Calculated properties

[transition-state theory on r²SCAN+rVV10 (no better than guessing on published processes)] bare (100)-oriented TiN relative to amorphous Si3N4 with surface group densities of 4.3 nm⁻² for NH2 and 4.3 nm⁻² for NH, initial uptake of (1-ethyl-1,4-cyclohexadiene)(ethylbenzene)ruthenium after the inhibitor butanethiol (100 Pa; a full layer wherever it stays), partial pressure of the precursor: 10 Pa (remark: this method missed its lab check on sticking probabilities; first steps on ideal surfaces, not a film's selectivity; one patch of a glass that a learned potential made; the slab has a lower form; this approach missed its lab check on selectivity; uptake on Si3N4 is rough; uptake on TiN(100) may be too low): log10 of the uptake rate on TiN(100) over that on Si3N4 (250 °C) = -48.4, log10 of the uptake rate on TiN(100) over that on Si3N4 (350 °C) = -41.1